Compound, Case, Theory, Remark, Zirconium-91 principal hyperfine coupling (smallest in magnitude) [MHz], Intermediate-magnitude principal value of the ⁹¹Zr hyperfine tensor [MHz], Zirconium-91 principal hyperfine coupling (largest in magnitude) [MHz]
monoclinic ZrO2, "complex of C replacing O and C replacing O, charge +1, spin 1/2, on the O site with 3 Zr at a mean 2.09 Å and the O site with 3 Zr at a mean 2.09 Å, about C1 symmetry, nucleus: Zr with 5 O at 2.09 to 2.20 Å and 2 C at 2.24 to 2.33 Å, 2.33 Å from the atom with the most spin", DFT-HSE06, "hardly checked against measurements for such a metal; much of the isotropic part may be the PAW potential's error; the isotropic part is numerically unsure by about 3 MHz; the orbital term is left out, and may be large; the isotropic part lacks core polarization", -1.69, 38.9, 57.1